DFT results

rhombohedral NaSn$_{2}$As$_{2}$ (R$\bar{3}$m) by DFT (PBEsol) → density of states within about 0.2 eV of the Fermi level 0.326 states/eV per atom
(100)-oriented orthorhombic Ni$_{2}$GaSb surface (Pmn2$_{1}$), t$_{film}$ = 3.7 Å by DFT (PBEsol) → density of states within about 0.2 eV of the Fermi level 0.802 states/eV per atom
CoCuSn2 (P-3m1), (10-10) surface, 3.4 Å film by RPBE (remark: doubtful) → density of states within about 0.2 eV of the Fermi level 1.141 states/eV per atom
hexagonal LiC$_{12}$ (P6/mmm), two-dimensional structure, 2L by DFT-LDA → density of states within about 0.2 eV of the Fermi level 0.141 states/eV per atom
(100)-oriented monoclinic Pd$_{2}$Au$_{3}$Ag surface (C2/m), t$_{film}$ = 11.6 Å by DFT (PBEsol) (remark: doubtful) → density of states within about 0.2 eV of the Fermi level 0.445 states/eV per atom
TaC, (110) surface slab, thickness ≈ 8 Å, Nb substituted for the outermost Ta by DFT (PBE) (remark: doubtful) → density of states within about 0.2 eV of the Fermi level 0.479 states/eV per atom
(100)-oriented tetragonal CuBiOTe surface (P4/nmm), t$_{film}$ = 6.0 Å by PBE+D3 (remark: doubtful) → density of states within about 0.2 eV of the Fermi level 0.165 states/eV per atom
(0001)-oriented hcp Ag surface (P6$_{3}$/mmc), t$_{film}$ = 21.1 Å by DFT-LDA → density of states within about 0.2 eV of the Fermi level 0.307 states/eV per atom
tetragonal SrCu$_{2}$Sb$_{2}$ (P4/nmm) by WC → density of states within about 0.2 eV of the Fermi level 0.315 states/eV per atom
PtNiGeSi (Pmn21) by DFT (PBEsol) → density of states within about 0.2 eV of the Fermi level 0.267 states/eV per atom
In, (0001) film, about 14 Å thick, with Cu for the outermost In by DFT-LDA (remark: doubtful) → density of states within about 0.2 eV of the Fermi level 0.371 states/eV per atom
TiVS2, (010) film, about 12 Å thick (on the ordered crystal's own axes), with Hf for the outermost Ti by r2SCAN meta-GGA → density of states within about 0.2 eV of the Fermi level 0.613 states/eV per atom
L12 Pd$_{3}$Fe (Pm$\bar{3}$m) by DFT (PBE) (remark: doubtful) → density of states within about 0.2 eV of the Fermi level 0.915 states/eV per atom
tetragonal rutile VO$_{2}$ by r2SCAN meta-GGA → density of states within about 0.2 eV of the Fermi level 0.436 states/eV per atom, spin polarisation near the Fermi level 100 %, largest spin moment on one atom 1.107 μB
orthorhombic CaZn$_{2}$Si$_{2}$ (Imm2) by DFT (PBE) → density of states within about 0.2 eV of the Fermi level 0.247 states/eV per atom
tetragonal WCoCuAl (P4mm) by r2SCAN+rVV10 → density of states within about 0.2 eV of the Fermi level 0.487 states/eV per atom, mean Fermi velocity 4.095 10⁵ m/s